First-principles data

Crystal	Symmetry	Case	Theory	Remark	Result
3C-SiC	-	(v_Si + O_C) complex, 3C polytype, charge +1, spin 3/2, about C3v symmetry, nucleus: Si with 4 C at 1.88 to 1.89 Å, 4.61 Å from the atom with the most spin, mean of 6 alike	r²SCAN on HSE06 geometries	a state with opposed spins is lower; not HSE06's ground state; the isotropic part lacks core polarization	isotropic ²⁹Si hyperfine coupling a -2.45 MHz; axial ²⁹Si hyperfine coupling b (A∥ = a + 2b) -0.47 MHz
amorphous InGaZnO4 (cooled at 270 K/ps)	-	Zn atom (bonded to 4 O at 1.92 to 2.26 Å), defect-free, quenched sample 3	DFT (r2SCAN)	such values missed their lab check; a learned potential made the glass	quadrupole coupling C_Q of ⁶⁷Zn 32.4 MHz; field-gradient asymmetry η 0.14
organosilicate glass (SiCOH) with CH2 as a quarter of its bridges (modelled as Si32C16O48H32)	-	one N2 molecule, at one cell's lowest site, centred 2.76 Å from the nearest atom of the undisturbed glass, closest contact N to H 2.59 Å	PBE0-D3(BJ) on r²SCAN+rVV10 geometries	not checked against measurements; the glass is a bond-switching model	solution energy (from the free gas, negative if bound) -0.30 eV
a-In-Ga-O (In:Ga = 1:2) containing an H_i defect	-	number of atoms: 180, sample index: 1, Fermi level: CBM, reference: ½H2	HISS	a learned potential made the glass; not checked against measurements	formation energy at the most stable site (charge +1) -0.53 eV; formation energy at the most stable site (charge -1, counting only the hydride at -1) 0.08 eV
one Y atom on free-standing graphene with a divacancy whose 4 rim atoms are replaced by N	-	-	RPBE on r²SCAN+rVV10 geometries	not checked against measurements; leaving the opening costs more	barrier to pass through the sheet from where it lands 2.26 eV
oxygen interstitial near the heterointerface of an amorphous HfO2 film on amorphous In3GaZn2O8	-	1.8 Å into the amorphous In3GaZn2O8 from interface 1, bonded to 1 Hf + 1 O at charge +2, bonded to 1 Hf + 2 Zn at charge -2, Fermi level at the VBM of amorphous In3GaZn2O8, against O2 molecules	HISS	one site in one model; not checked against measurements	formation energy (charge 0) 0.64 eV
orthorhombic LuSi	Cmcm	crystal structure from r2SCAN, cell edges c, a, b in order of increasing length	LAK + Boltzmann transport with a constant mean free path	not checked against measurements	transverse orbital magnetoresistance Δρ/ρ (averaged over three axes, with field times mean free path at 100 T nm) 0.61 %; transverse orbital magnetoresistance Δρ/ρ (averaged over three axes, with field times mean free path at 1000 T nm) 29 %; longitudinal orbital magnetoresistance Δρ/ρ (averaged over three axes, with field times mean free path at 100 T nm) 0.32 %; longitudinal orbital magnetoresistance Δρ/ρ (averaged over three axes, with field times mean free path at 1000 T nm) 15 %
CH3NH2 on the mixed nickel/silicon-terminated NiSi (111) surface	-	-	rev-vdW-DF2	-	shortest bond from adsorbate N to surface Si 1.96 Å; C-H bond length within the adsorbate 1.10 Å; C-N bond length within the adsorbate 1.49 Å; N-H bond length within the adsorbate 1.03 Å
(111) face of silicon whose topmost atoms each carry a single hydrogen atom	-	Xe atom (no bond to the surface) of reacted XeF2 (split into Xe (with no bond to the surface), F (on Si) and HF (with H from the slab, with no bond to the surface)), adsorbate coverage of 0.87 per nm²	r²SCAN ΔSCF on r²SCAN+rVV10 geometries	its lab check passed, but had no case like this; other products may be lower	core-level Xe 3d5/2 binding energy (from the vacuum level of the adsorbate-free surface, calibrated to one measured line) 675.15 eV
BBB* → B2* + B* on Rh(211)	-	-	harmonic transition-state theory on optB88-vdW//rev-vdW-DF2	the same calculation in rev-vdW-DF2 missed its lab check on barriers; the saddle has no imaginary mode on a rigid slab	log10 of the backward rate constant in s⁻¹ (300 °C, per site at unit coverages) 8.2
an adlayer of NO on Mo/Si-terminated tetragonal MoSi2(110)	-	1.25 nm² cell	rev-vdW-DF2	at best metastable in rev-vdW-DF2	work function (0.8 per nm²) 4.69 eV; mean Bader charge per adsorbate (0.8 per nm²) -1.90 e; work function (6.4 per nm²) 5.38 eV; mean Bader charge per adsorbate (6.4 per nm²) -0.75 e
monoclinic ordered Sc0.125Al0.875N	Cm	Ru_Sc, ordered alloy	r²SCAN with HSE06 band edges	less sure for a partly filled d or f shell; the host's gap may be too narrow	transition level above valence band (-1/-2) 4.41 eV; transition level below conduction band (-1/-2) 0.94 eV
Si–N bond cleavage by aqueous NH2O⁻ in the silicon nitride cluster model Si(OH)3-NHSiH3	-	microsolvated by 3 extra waters, 1 mol/L etchant, associative route	PBE0-D3(BJ)/SMD//B3LYP-D4	this method missed its lab check	Gibbs energy of the reactant complex relative to the separated reactants (25 °C) -21.0 kJ/mol; Gibbs energy of the first transition state relative to the separated reactants (Si-O forms, 25 °C) 23.2 kJ/mol; Gibbs energy of the first intermediate relative to the separated reactants (adduct, 25 °C) -1.8 kJ/mol; Gibbs energy of the second transition state relative to the separated reactants (H transfer, 25 °C) 37.7 kJ/mol; Gibbs energy of the second intermediate relative to the separated reactants (adduct, 25 °C) 33.5 kJ/mol; Gibbs energy of the product complex relative to the separated reactants (25 °C) -31.5 kJ/mol
non-defect Zn-O bond near the interface of a-InGaZn4O7 covered by a-HfO2	-	0.2 Å into the amorphous HfO2 from interface 1, total charge 0, reaction: among the atoms of Zn-O + H2O, a step that breaks O-Hf and O-H and forms Ga-O, Zn-O, Zn-O, O-Hf and O-H	hybrid DFT (HSE06)	one path at one site in one model; an end point may not be fully relaxed; the products have a lower arrangement; not checked against measurements	energy of the final state relative to the neutral site alone and H2O in the gas 0.55 eV
β-Si3N4(10-10) with 4.5 NH2 and 4.5 NH per nm²	-	N atom (in C6H18HfN3; bonded to 2 C and Hf; one of 3 alike) of the adsorbed product of the step N-H* + Hf(NMe2)4 → N-Hf(NMe2)3* + HNMe2, coverage 0.76 per nm²	r²SCAN ΔSCF on r²SCAN+rVV10 geometries	its lab check passed, but had no case like this; the product may have lower forms	core-level N 1s binding energy (from the vacuum level of the adsorbate-free surface, calibrated to one measured line) 401.55 eV; core-level N 1s binding-energy shift (relative to the substrate's own line) 0.20 eV; initial-state part of the N 1s shift (relative to the substrate's own line) 0.00 eV; final-state (screening) part of the N 1s shift (relative to the substrate's own line) 0.20 eV
monoclinic HfO2	-	v_Hf, M_tot = 1 μ_B at q = -1, M_tot = 0 μ_B at q = -2, metastable state at q = -2	DFT (r2SCAN)	one charge is never the lowest (negative U)	mass-weighted displacement ΔQ between the charge states (-1/-2) 5.14 amu^½ Å; largest displacement of an atom between the charge states (-1/-2) 0.80 Å